Relaxed structures from a DFT study of these cases:
- C on Si's site with added H near the interface of pseudomorphic Si0.75Ge0.25 on Si(001)
- C on Si's site near the interface of pseudomorphic Si0.75Ge0.25 on Si(001)

They can include metastable forms and reference structures, such as a clean host or a free molecule. Learned potentials proposed many of the starting structures, and made any amorphous part.

A periodic cell (CGe30HSi209, net moment 1 μB), relaxed in r2SCAN:
241
Lattice="12.174 0 0 0 12.174 0 0 0 32.9198" pbc="T T T"
Si 7.915 0.603 0.702
Si 11.563 1.859 0.708
Si 3.037 3.038 0.725
Si 6.68 4.291 0.703
Ge 10.342 5.478 0.731
Si 1.829 6.693 0.724
Si 5.469 7.933 0.719
Ge 9.12 9.141 0.728
Ge 0.626 10.316 0.706
Si 4.266 11.572 0.729
Ge 0.011 0.032 2.108
Si 3.655 1.223 2.101
Ge 7.308 2.447 2.099
Si 10.964 3.635 2.127
Si 2.405 4.858 2.078
Si 6.105 6.115 2.07
Si 9.749 7.316 2.135
Si 1.231 8.491 2.128
Si 4.857 9.748 2.104
Si 8.474 10.985 2.109
Si 1.858 0.622 3.494
Si 5.468 1.804 3.482
Si 9.156 3.03 3.503
Si 0.601 4.284 3.479
Ge 4.248 5.506 3.456
Si 7.91 6.717 3.456
Si 11.579 7.904 3.496
Si 3.041 9.152 3.489
Si 6.669 10.364 3.484
Ge 10.308 11.575 3.524
Si 7.293 8.525 4.811
Si 6.085 0.013 4.871
Si 9.707 1.243 4.93
Ge 1.198 2.448 4.899
Ge 4.867 3.635 4.894
Ge 8.526 4.885 4.875
Si 0.001 6.087 4.878
Si 3.613 7.332 4.859
Si 10.979 9.718 4.859
Si 2.471 10.993 4.858
Si 1.824 6.693 6.243
Ge 5.48 7.894 6.229
Ge 9.133 9.092 6.225
Si 4.265 11.639 6.247
Si 7.876 0.637 6.275
Si 11.516 1.845 6.304
Si 3.029 3.058 6.302
Si 6.701 4.263 6.287
Si 10.377 5.475 6.274
Ge 0.631 10.374 6.257
Si 2.431 4.887 7.638
Si 9.719 7.263 7.637
Si 1.231 8.503 7.62
Ge 4.883 9.795 7.631
Si 12.169 0.043 7.662
Si 3.665 1.26 7.671
Si 7.291 2.454 7.659
Si 10.926 3.672 7.685
Si 6.073 6.064 7.653
Ge 8.516 10.959 7.669
Si 1.832 0.634 9.012
Si 0.615 4.268 9.006
Si 4.256 5.441 9.016
Si 7.903 6.665 8.996
Ge 11.558 7.93 9.01
Si 10.368 11.599 9.04
Si 5.481 1.909 9.053
Si 9.079 3.074 9.062
Ge 3.04 9.125 9.055
Si 6.689 10.321 9.077
Ge 6.108 0.039 10.397
Si 9.713 1.239 10.39
Si 1.249 2.461 10.377
Si 8.425 4.905 10.441
Si 0.037 6.086 10.374
Si 10.949 9.783 10.412
Si 2.381 10.983 10.39
Si 4.916 3.725 10.485
Ge 3.705 7.242 10.476
Ge 7.266 8.443 10.476
Ge 10.335 5.554 11.717
Si 7.92 0.701 11.804
Ge 11.58 1.821 11.758
Si 3.057 3.047 11.759
Si 1.808 6.666 11.79
Si 9.125 9.208 11.77
Si 0.602 10.345 11.776
Ge 4.237 11.527 11.777
Si 6.635 4.549 12.005
Si 5.537 7.622 11.995
Si 3.625 1.218 13.146
Si 2.52 4.881 13.139
C 5.976 6.087 13.129
Si 9.638 7.374 13.111
Si 1.209 8.512 13.125
Si 7.295 2.554 13.152
Ge 10.963 3.708 13.182
H 8.181 5.119 13.223
Ge 4.889 9.624 13.187
Si 8.5 11.017 13.155
Si 0.002 12.147 13.164
Si 7.708 6.362 14.126
Si 4.484 5.569 14.315
Si 1.831 0.574 14.512
Ge 5.487 1.812 14.526
Si 0.694 4.276 14.509
Ge 11.503 7.937 14.505
Si 3.002 9.097 14.549
Si 6.73 10.314 14.546
Si 10.348 11.548 14.511
Si 9.105 3.074 14.556
Si 4.909 3.742 15.828
Si 3.708 7.262 15.827
Si 7.311 8.395 15.78
Ge 9.728 1.214 15.902
Ge 1.235 2.425 15.901
Si 8.459 4.893 15.891
Ge 0.01 6.071 15.911
Si 10.937 9.766 15.918
Si 2.426 10.94 15.891
Si 6.089 12.128 15.914
Si 3.104 3.094 17.229
Si 1.893 6.683 17.243
Si 5.502 7.903 17.214
Si 9.096 9.068 17.203
Si 7.887 0.575 17.284
Si 11.565 1.826 17.297
Si 6.688 4.255 17.274
Si 10.297 5.479 17.256
Si 0.605 10.353 17.262
Si 4.254 11.547 17.256
Si 3.674 1.237 18.592
Si 7.294 2.421 18.631
Si 10.93 3.657 18.625
Si 2.446 4.87 18.629
Si 6.081 6.093 18.619
Si 9.742 7.304 18.625
Si 1.246 8.514 18.6
Si 4.877 9.721 18.608
Si 8.507 10.905 18.602
Si 0.004 12.17 18.638
Si 1.844 0.622 19.969
Si 5.478 1.815 19.994
Si 9.121 3.029 19.991
Si 0.602 4.263 19.973
Si 4.266 5.48 19.994
Si 7.913 6.689 19.983
Si 11.586 7.904 19.967
Si 3.055 9.125 19.98
Si 6.693 10.326 19.984
Si 10.34 11.535 19.97
Si 9.733 1.194 21.339
Si 1.215 2.436 21.339
Si 8.517 4.862 21.349
Si 0.004 6.084 21.345
Si 10.968 9.725 21.34
Si 2.448 10.963 21.335
Si 6.088 12.16 21.349
Si 4.87 3.648 21.352
Si 3.652 7.304 21.355
Si 7.304 8.509 21.355
Si 7.914 0.595 22.712
Si 11.563 1.814 22.7
Si 3.039 3.043 22.709
Si 6.696 4.253 22.717
Si 10.349 5.472 22.706
Si 1.826 6.693 22.714
Si 5.479 7.907 22.719
Si 9.139 9.12 22.708
Si 0.618 10.35 22.7
Si 4.264 11.559 22.713
Si 3.651 1.215 24.072
Si 7.306 2.425 24.075
Si 10.956 3.643 24.068
Si 2.433 4.867 24.077
Si 6.086 6.08 24.081
Si 9.741 7.296 24.075
Si 1.219 8.524 24.072
Si 4.871 9.735 24.079
Si 8.527 10.946 24.075
Si 0.002 12.17 24.071
Si 1.826 0.608 25.438
Si 5.477 1.821 25.437
Si 9.132 3.037 25.437
Si 0.606 4.257 25.437
Si 4.26 5.474 25.442
Si 7.916 6.69 25.441
Si 11.566 7.912 25.437
Si 3.043 9.129 25.439
Si 6.699 10.342 25.44
Si 10.351 11.563 25.439
Si 9.741 1.215 26.806
Si 1.218 2.435 26.804
Si 4.87 3.647 26.803
Si 8.521 4.862 26.804
Si 12.172 6.085 26.802
Si 3.651 7.303 26.801
Si 7.307 8.517 26.804
Si 10.957 9.737 26.805
Si 2.435 10.957 26.802
Si 6.086 12.17 26.802
Si 7.91 0.608 28.167
Si 11.567 1.829 28.171
Si 3.045 3.044 28.169
Si 6.693 4.256 28.169
Si 10.346 5.474 28.167
Si 1.826 6.696 28.166
Si 5.479 7.909 28.163
Si 9.131 9.132 28.169
Si 0.611 10.348 28.167
Si 4.259 11.566 28.169
Si 0.005 0.002 29.531
Si 3.652 1.22 29.536
Si 7.3 2.432 29.536
Si 10.957 3.654 29.54
Si 2.437 4.873 29.531
Si 6.079 6.084 29.53
Si 9.734 7.301 29.528
Si 1.219 8.524 29.532
Si 4.872 9.736 29.525
Si 8.52 10.96 29.534
Si 1.827 0.612 30.9
Si 5.475 1.829 30.908
Si 9.125 3.042 30.899
Si 0.616 4.267 30.899
Si 4.256 5.483 30.904
Si 7.902 6.699 30.89
Si 11.562 7.91 30.886
Si 3.052 9.128 30.895
Si 6.69 10.353 30.894
Si 10.351 11.575 30.892
Si 8.495 4.869 32.248
Si 10.952 9.739 32.232
Si 6.086 0 32.27
Si 9.742 1.221 32.27
Si 1.219 2.441 32.266
Si 4.857 3.656 32.273
Si 0.018 6.1 32.259
Si 3.649 7.308 32.276
Si 7.275 8.52 32.252
Si 2.471 10.963 32.251

A periodic cell (CGe30HSi209, net moment 1 μB), relaxed in r2SCAN:
241
Lattice="12.174 0 0 0 12.174 0 0 0 32.9198" pbc="T T T"
Si 7.92 0.602 0.703
Si 11.567 1.86 0.706
Si 3.043 3.037 0.722
Si 6.685 4.291 0.7
Ge 10.348 5.479 0.728
Si 1.834 6.692 0.721
Si 5.473 7.932 0.718
Ge 9.125 9.141 0.728
Ge 0.632 10.317 0.706
Si 4.27 11.572 0.729
Ge 0.017 0.035 2.108
Si 3.659 1.223 2.1
Ge 7.313 2.449 2.097
Si 10.973 3.638 2.124
Si 2.414 4.857 2.074
Si 6.112 6.114 2.067
Si 9.757 7.315 2.134
Si 1.237 8.49 2.126
Si 4.862 9.747 2.103
Si 8.481 10.984 2.109
Si 1.862 0.625 3.496
Si 5.473 1.802 3.479
Si 9.165 3.032 3.497
Si 0.613 4.282 3.477
Ge 4.256 5.505 3.453
Si 7.918 6.715 3.454
Si 11.589 7.901 3.496
Si 3.047 9.15 3.488
Si 6.676 10.361 3.482
Ge 10.317 11.573 3.524
Si 7.302 8.522 4.808
Si 6.093 0.011 4.866
Si 9.719 1.248 4.923
Ge 1.207 2.454 4.906
Ge 4.874 3.633 4.891
Ge 8.537 4.883 4.872
Si 0.017 6.084 4.876
Si 3.623 7.328 4.857
Si 10.99 9.713 4.858
Si 2.474 10.992 4.853
Si 1.841 6.691 6.249
Ge 5.49 7.89 6.228
Ge 9.143 9.085 6.223
Si 4.266 11.64 6.236
Si 7.886 0.64 6.261
Si 11.522 1.846 6.307
Si 3.043 3.067 6.312
Si 6.711 4.254 6.281
Si 10.395 5.468 6.268
Ge 0.642 10.367 6.261
Si 6.086 6.052 7.643
Si 9.742 7.253 7.628
Si 1.247 8.496 7.628
Ge 4.874 9.794 7.615
Ge 8.53 10.963 7.649
Si 12.172 0.038 7.657
Si 3.671 1.257 7.666
Si 7.303 2.449 7.654
Si 10.934 3.671 7.691
Si 2.447 4.897 7.658
Si 1.834 0.633 9.003
Si 5.493 1.894 9.046
Si 0.624 4.273 9.017
Si 4.284 5.469 9.04
Si 7.924 6.646 8.977
Ge 11.573 7.925 9.019
Si 6.689 10.333 9.036
Si 10.373 11.589 9.039
Si 9.084 3.069 9.069
Ge 3.064 9.108 9.079
Ge 6.113 0.025 10.395
Si 9.721 1.226 10.387
Si 1.254 2.453 10.373
Si 0.059 6.09 10.391
Ge 7.3 8.456 10.387
Si 10.954 9.775 10.416
Si 2.376 10.981 10.378
Si 4.902 3.707 10.468
Si 8.427 4.893 10.453
Ge 3.809 7.278 10.545
Ge 10.345 5.524 11.737
Si 7.929 0.675 11.8
Ge 11.589 1.802 11.755
Si 3.053 3.043 11.764
Si 1.856 6.677 11.803
Si 9.132 9.169 11.76
Si 0.608 10.336 11.776
Ge 4.22 11.539 11.764
Si 6.6 4.486 11.979
Si 5.839 7.681 12.207
Si 7.311 2.53 13.14
Si 2.545 4.882 13.148
Si 9.603 7.313 13.12
H 7.061 8.185 13.077
Si 1.189 8.5 13.129
Si 8.48 10.978 13.145
Si 3.623 1.22 13.153
Ge 10.99 3.678 13.182
C 6.081 5.963 13.194
Ge 4.822 9.665 13.207
Si 12.17 12.13 13.162
Si 4.524 5.522 14.332
Si 7.628 6.635 14.293
Si 1.823 0.569 14.512
Ge 5.488 1.826 14.529
Si 9.11 3.084 14.539
Si 0.709 4.277 14.512
Ge 11.482 7.914 14.5
Si 10.326 11.543 14.503
Si 2.965 9.095 14.566
Si 6.684 10.357 14.556
Si 8.445 4.931 15.817
Si 3.721 7.255 15.815
Si 7.262 8.462 15.823
Ge 9.713 1.216 15.894
Ge 1.234 2.421 15.903
Si 4.905 3.726 15.854
Ge 0.013 6.066 15.913
Si 10.92 9.757 15.905
Si 2.411 10.943 15.903
Si 6.078 12.154 15.926
Si 3.096 3.084 17.244
Si 10.28 5.472 17.227
Si 1.902 6.68 17.236
Si 5.474 7.917 17.247
Si 9.092 9.084 17.22
Si 7.879 0.592 17.295
Si 11.554 1.826 17.291
Si 6.707 4.264 17.255
Si 0.586 10.349 17.261
Si 4.242 11.556 17.263
Si 3.663 1.235 18.606
Si 7.294 2.438 18.632
Si 10.919 3.663 18.613
Si 2.443 4.87 18.63
Si 6.084 6.089 18.614
Si 9.732 7.295 18.611
Si 1.242 8.512 18.593
Si 4.86 9.734 18.622
Si 8.498 10.917 18.608
Si 12.162 12.169 18.635
Si 1.828 0.622 19.972
Si 5.475 1.824 19.993
Si 9.119 3.037 19.994
Si 0.591 4.268 19.966
Si 4.266 5.48 19.991
Si 7.908 6.694 19.983
Si 11.578 7.9 19.956
Si 3.04 9.132 19.986
Si 6.684 10.336 19.99
Si 10.33 11.543 19.976
Si 9.727 1.202 21.343
Si 1.204 2.442 21.336
Si 12.172 6.087 21.341
Si 10.962 9.724 21.333
Si 2.435 10.967 21.34
Si 4.865 3.652 21.354
Si 8.514 4.869 21.351
Si 3.65 7.306 21.351
Si 7.3 8.515 21.353
Si 6.084 12.169 21.35
Si 7.909 0.602 22.715
Si 11.558 1.82 22.702
Si 3.032 3.047 22.706
Si 6.692 4.259 22.717
Si 10.345 5.478 22.707
Si 1.822 6.696 22.709
Si 5.475 7.911 22.717
Si 9.135 9.123 22.706
Si 0.607 10.35 22.701
Si 4.258 11.565 22.712
Si 12.171 -0.001 24.071
Si 3.645 1.221 24.071
Si 7.302 2.431 24.077
Si 10.952 3.649 24.069
Si 2.429 4.871 24.075
Si 6.084 6.085 24.08
Si 9.739 7.301 24.075
Si 1.215 8.526 24.07
Si 4.868 9.74 24.076
Si 8.525 10.951 24.074
Si 1.822 0.611 25.436
Si 5.473 1.826 25.436
Si 9.129 3.042 25.439
Si 0.604 4.261 25.437
Si 4.257 5.478 25.439
Si 7.913 6.694 25.44
Si 11.565 7.916 25.438
Si 3.041 9.133 25.437
Si 6.696 10.346 25.438
Si 10.348 11.567 25.44
Si 6.085 0 26.8
Si 9.74 1.219 26.806
Si 1.216 2.438 26.803
Si 4.868 3.652 26.802
Si 8.52 4.867 26.804
Si 12.172 6.089 26.803
Si 3.65 7.306 26.8
Si 7.306 8.522 26.803
Si 10.957 9.741 26.804
Si 2.434 10.96 26.801
Si 7.909 0.611 28.166
Si 11.567 1.832 28.17
Si 3.045 3.046 28.167
Si 6.692 4.26 28.168
Si 10.346 5.478 28.167
Si 1.826 6.7 28.165
Si 5.478 7.912 28.162
Si 9.131 9.135 28.169
Si 0.611 10.351 28.166
Si 4.259 11.568 28.167
Si 0.006 0.005 29.53
Si 3.654 1.223 29.535
Si 7.301 2.434 29.534
Si 10.958 3.657 29.539
Si 2.438 4.875 29.529
Si 6.08 6.087 29.529
Si 9.735 7.305 29.528
Si 1.221 8.527 29.531
Si 4.873 9.738 29.524
Si 8.521 10.963 29.534
Si 1.83 0.613 30.899
Si 5.477 1.83 30.907
Si 9.127 3.043 30.897
Si 0.618 4.269 30.898
Si 4.258 5.484 30.903
Si 7.905 6.701 30.889
Si 11.565 7.913 30.885
Si 3.054 9.13 30.894
Si 6.692 10.354 30.894
Si 10.353 11.577 30.891
Si 8.499 4.871 32.247
Si 10.956 9.742 32.232
Si 6.089 0.002 32.27
Si 9.746 1.223 32.269
Si 1.223 2.442 32.264
Si 4.861 3.657 32.271
Si 0.022 6.102 32.256
Si 3.653 7.309 32.274
Si 7.279 8.521 32.252
Si 2.474 10.965 32.25

A periodic cell (CGe30HSi209, net moment 1 μB), relaxed in r2SCAN:
241
Lattice="12.174 0 0 0 12.174 0 0 0 32.9198" pbc="T T T"
Si 7.926 0.601 0.697
Si 11.573 1.858 0.7
Si 3.047 3.036 0.717
Si 6.689 4.289 0.697
Ge 10.354 5.48 0.721
Si 1.84 6.692 0.717
Si 5.478 7.929 0.713
Ge 9.13 9.139 0.721
Ge 0.637 10.314 0.698
Si 4.278 11.568 0.721
Ge 0.026 0.031 2.096
Si 3.673 1.22 2.088
Ge 7.323 2.447 2.091
Si 10.983 3.64 2.112
Si 2.421 4.856 2.068
Si 6.119 6.113 2.062
Si 9.765 7.315 2.128
Si 1.247 8.491 2.119
Si 4.87 9.744 2.096
Si 8.49 10.982 2.101
Ge 4.263 5.503 3.447
Si 7.925 6.715 3.446
Si 1.879 0.615 3.476
Si 5.483 1.802 3.471
Si 9.178 3.036 3.482
Si 0.62 4.281 3.468
Si 11.598 7.902 3.484
Si 3.057 9.149 3.483
Si 6.685 10.359 3.471
Ge 10.327 11.571 3.513
Si 7.314 8.523 4.8
Si 11.005 9.713 4.849
Si 2.488 10.991 4.848
Si 6.103 0.008 4.853
Si 9.739 1.254 4.902
Ge 1.232 2.44 4.875
Ge 4.888 3.634 4.885
Ge 8.55 4.883 4.862
Si 0.025 6.087 4.863
Si 3.632 7.327 4.852
Si 7.904 0.653 6.229
Si 1.844 6.689 6.236
Ge 5.5 7.894 6.216
Ge 9.158 9.088 6.209
Si 4.281 11.639 6.233
Si 11.56 1.828 6.274
Si 3.051 3.056 6.294
Si 6.724 4.262 6.273
Si 10.403 5.472 6.255
Ge 0.655 10.364 6.255
Si 7.318 2.448 7.634
Si 10.988 3.657 7.635
Si 2.449 4.883 7.63
Si 6.105 6.064 7.637
Si 9.749 7.257 7.623
Si 1.26 8.493 7.622
Ge 4.901 9.795 7.612
Ge 8.569 10.991 7.61
Si 0.026 0.035 7.657
Si 3.691 1.261 7.661
Si 1.863 0.63 9.006
Si 5.509 1.911 9.046
Si 9.157 3.03 8.983
Si 0.637 4.266 9.007
Si 4.28 5.449 8.994
Si 7.932 6.667 8.982
Ge 11.58 7.92 9.01
Si 6.733 10.393 8.988
Si 10.395 11.586 9.033
Ge 3.071 9.116 9.061
Si 8.514 4.831 10.336
Ge 6.128 0.041 10.388
Si 9.742 1.226 10.374
Si 1.274 2.453 10.369
Si 0.052 6.078 10.386
Ge 7.312 8.549 10.355
Si 10.968 9.768 10.412
Si 2.404 10.976 10.386
Si 4.91 3.728 10.462
Ge 3.745 7.224 10.488
Ge 10.338 5.53 11.73
Si 7.936 0.706 11.793
Ge 11.601 1.807 11.75
Si 3.07 3.037 11.772
Si 6.72 4.486 11.841
Si 1.833 6.659 11.801
Si 9.141 9.19 11.772
Si 0.622 10.341 11.771
Ge 4.26 11.507 11.776
Si 5.66 7.7 11.877
H 7.634 6.571 12.018
C 6.771 6.284 12.643
Si 3.631 1.198 13.147
Si 7.287 2.562 13.135
Si 1.257 8.519 13.12
Si 8.518 11.015 13.142
Ge 10.945 3.669 13.173
Si 2.436 4.84 13.156
Si 9.727 7.369 13.155
Ge 4.927 9.599 13.191
Si 0.013 12.135 13.16
Si 7.782 6.658 14.3
Si 1.83 0.567 14.514
Ge 5.471 1.837 14.527
Si 9.085 3.071 14.537
Si 0.63 4.251 14.531
Ge 11.579 7.956 14.513
Si 6.731 10.364 14.544
Si 10.348 11.56 14.509
Si 4.139 5.441 14.632
Si 3.028 9.094 14.552
Si 8.423 4.913 15.815
Si 7.259 8.456 15.804
Ge 9.705 1.216 15.903
Ge 1.217 2.407 15.914
Si 4.843 3.657 15.942
Ge 12.17 6.07 15.925
Si 3.612 7.294 15.934
Si 10.929 9.769 15.913
Si 2.423 10.932 15.894
Si 6.072 12.152 15.915
Si 10.255 5.482 17.23
Si 5.465 7.91 17.247
Si 9.085 9.079 17.211
Si 7.866 0.587 17.293
Si 11.538 1.824 17.305
Si 3.043 3.036 17.314
Si 6.677 4.269 17.263
Si 1.818 6.697 17.327
Si 0.589 10.354 17.269
Si 4.239 11.552 17.265
Si 3.64 1.197 18.648
Si 7.282 2.436 18.63
Si 10.905 3.667 18.615
Si 6.069 6.091 18.627
Si 9.712 7.3 18.62
Si 4.854 9.728 18.625
Si 8.488 10.911 18.606
Si 12.156 12.168 18.646
Si 2.421 4.863 18.662
Si 1.192 8.535 18.65
Si 1.807 0.602 20.006
Si 5.465 1.823 20.001
Si 9.105 3.036 19.996
Si 0.568 4.266 19.988
Si 4.252 5.479 20.006
Si 7.893 6.695 19.993
Si 11.536 7.909 19.993
Si 3.029 9.131 19.998
Si 6.675 10.334 19.994
Si 10.317 11.537 19.979
Si 9.718 1.2 21.344
Si 1.19 2.437 21.351
Si 4.857 3.65 21.363
Si 8.503 4.867 21.356
Si 12.153 6.088 21.358
Si 3.637 7.305 21.363
Si 7.286 8.516 21.363
Si 10.933 9.731 21.36
Si 2.423 10.953 21.365
Si 6.078 12.168 21.356
Si 7.901 0.601 22.72
Si 11.544 1.815 22.712
Si 3.021 3.046 22.714
Si 6.683 4.258 22.724
Si 10.33 5.475 22.719
Si 1.809 6.695 22.719
Si 5.463 7.911 22.725
Si 9.112 9.126 22.726
Si 0.592 10.341 22.719
Si 4.251 11.565 22.721
Si 3.639 1.22 24.077
Si 7.296 2.43 24.082
Si 10.943 3.645 24.077
Si 2.421 4.87 24.081
Si 6.076 6.085 24.085
Si 9.727 7.3 24.085
Si 1.204 8.52 24.084
Si 4.86 9.74 24.084
Si 8.511 10.954 24.087
Si 12.162 12.17 24.08
Si 1.816 0.609 25.441
Si 5.467 1.825 25.44
Si 9.121 3.039 25.445
Si 0.596 4.258 25.441
Si 4.25 5.476 25.443
Si 7.904 6.692 25.448
Si 11.554 7.91 25.447
Si 3.033 9.131 25.443
Si 6.686 10.347 25.448
Si 10.34 11.564 25.448
Si 6.078 0.001 26.806
Si 9.735 1.218 26.812
Si 1.212 2.436 26.806
Si 4.864 3.651 26.804
Si 8.515 4.865 26.809
Si 12.166 6.084 26.808
Si 3.646 7.305 26.803
Si 7.301 8.521 26.808
Si 10.952 9.739 26.809
Si 2.43 10.96 26.804
Si 7.906 0.609 28.169
Si 11.564 1.83 28.173
Si 3.042 3.045 28.168
Si 6.689 4.257 28.17
Si 10.341 5.474 28.17
Si 1.823 6.697 28.166
Si 5.475 7.91 28.164
Si 9.127 9.132 28.171
Si 0.608 10.35 28.167
Si 4.255 11.567 28.17
Si 0.006 0.003 29.53
Si 3.654 1.222 29.535
Si 7.3 2.433 29.535
Si 10.958 3.655 29.541
Si 2.438 4.874 29.529
Si 6.08 6.085 29.529
Si 9.735 7.302 29.528
Si 1.222 8.526 29.529
Si 4.873 9.737 29.524
Si 8.522 10.961 29.533
Si 1.831 0.612 30.897
Si 5.478 1.828 30.905
Si 9.128 3.041 30.897
Si 0.619 4.268 30.896
Si 4.259 5.481 30.901
Si 7.905 6.698 30.888
Si 11.567 7.91 30.881
Si 3.056 9.127 30.891
Si 6.694 10.351 30.891
Si 10.354 11.575 30.889
Si 8.503 4.87 32.244
Si 7.283 8.519 32.248
Si 10.96 9.739 32.227
Si 2.48 10.964 32.245
Si 6.095 -0.001 32.265
Si 9.75 1.221 32.265
Si 1.227 2.441 32.26
Si 4.865 3.656 32.268
Si 0.028 6.103 32.252
Si 3.657 7.308 32.27
